DFT results

## LuIn2GaO6 (space group R3)
vdW-DF-cx results
electron effective mass: 0.23 m_e

## Pb2Zn3S4Se (space group Imm2)
PBEsol results
remark: doubtful: the gap is so narrow that the bands may be inverted
electron effective mass: 1.33 m_e

## RbInS2 (space group I-42d), at a pressure of 3 GPa
PBEsol results
electron effective mass: 0.29 m_e

## GeBi2Sb2Te7 (space group P3m1)
rev-vdW-DF2 results
remark: doubtful: the gap is so narrow that the bands may be inverted
electron effective mass: 0.11 m_e

## GaTaO4 (gallium tantalate) (space group P1)
TPSS results
electron effective mass: 0.83 m_e

## LaSi2TaO8 (space group I-4m2)
PBE results
remark: doubtful
electron effective mass: 2.30 m_e

## AuHO (space group Aem2), -0.8% biaxial strain in the (100) plane
r2SCAN+D3(BJ) results
electron effective mass: 0.70 m_e

## Sc2AlN3 (space group R3)
PBEsol results
electron effective mass: 0.60 m_e

## MgZnMo2O8 (space group P2)
PBE results
electron effective mass: 1.40 m_e

## La2ScAlO6 (space group P4/mmm), at a pressure of 4.5 GPa
r2SCAN results
electron effective mass: 0.57 m_e

## PbSiF6 (space group R-3), +1% biaxial strain in the (10-10) plane
PBEsol results
electron effective mass: 0.84 m_e

## 3R-copper indium oxide
vdW-DF-cx results
electron effective mass: 0.48 m_e

## ordered CsAgSi0.5Ge0.5O3 (space group C2)
r2SCAN results
electron effective mass: 0.43 m_e

## CdH2O2, freestanding sheet
PBEsol+U results
electron effective mass: 0.43 m_e

## LaAlO3 (lanthanum aluminate) (space group Imma), at a pressure of 4.5 GPa
PBEsol results
electron effective mass: 0.60 m_e

## ordered Mg0.25Cd0.25Zn0.5O (space group Pm), biaxial ε∥ = -1.6%, (001) plane
PBE results
electron effective mass: 0.17 m_e

## LaCo3B4O12 (space group R32), ε_biax = +3% in the (0001) plane, all other strains zero
LAK results
electron effective mass: 2.08 m_e

## InGaScAlO6 (space group Cm), ε_biax = +2.4% in the (001) plane, all other strains zero
PBEsol results
electron effective mass: 0.32 m_e

## ordered KTa0.5Nb0.5O3 (space group P4mm), ε_biax = +1.6% in the (001) plane, all other strains zero
PBE results
remark: doubtful
electron effective mass: 0.43 m_e

## Mg2CdZnO4 (space group Pm), +2.25% shear strain between [001] and [010]
PBEsol results
electron effective mass: 0.22 m_e

## ordered In0.5GaAl0.5O3 (space group Cm)
PBEsol results
electron effective mass: 0.24 m_e

## InGa3Al2N6 (space group P3m1), biaxial ε∥ = +1.2%, (0001) plane
PBE results
electron effective mass: 0.18 m_e

## MoSTe, freestanding sheet
r2SCAN results
electron effective mass: 0.61 m_e

## calcite-type aluminum orthoborate
r2SCAN results
electron effective mass: 0.95 m_e